Calculated properties

Formula	Space group	System	Theory	Result
Sc3MgZr4Tc16	No. 156	-	DFT (r2SCAN)	bulk modulus 212 GPa
GaAsHBr	No. 156	-	DFT (r2SCAN)	calculated Kane energy of the transition across the least direct gap 9.73 eV
Sc5ZrN4	C2/m	-	DFT (r2SCAN)	shear modulus 108 GPa; Young's modulus 262 GPa
TaOsP	No. 62	(111) face	DFT (r2SCAN)	work function 4.37 eV
Ag2HgSiTeS3	No. 8	-	an optimally tuned hybrid (PBE-based, with a spin-orbit correction)	calculated excess of the least direct gap over the band gap, by the optimally tuned hybrid 0.20 eV
Zn2SiO4 phase II	-	temperature: 300	DFT (r2SCAN)	lattice thermal conductivity in its best direction at 300 K by the Boltzmann equation in r2SCAN 11.08 W/(m K); mean lattice thermal conductivity with one isotope of each element at 300 K by the Boltzmann equation in r2SCAN 10.79 W/(m K); share of the heat-carrying phonons' scattering that is by four-phonon collisions at 300 K by the Boltzmann equation in r2SCAN 6.1 %; free path beyond which half of the heat is carried at 300 K by the Boltzmann equation in r2SCAN 81.3 nm; lattice thermal conductivity along a at 300 K by the Boltzmann equation in r2SCAN 10.25 W/(m K); lattice thermal conductivity along b at 300 K by the Boltzmann equation in r2SCAN 10.25 W/(m K)
In3Ir4Sb3Te6	No. 146	-	DFT (r2SCAN)	net moment 0.00 μB per atom
MgTi2WN4	No. 194	-	DFT (r2SCAN)	bulk modulus 248 GPa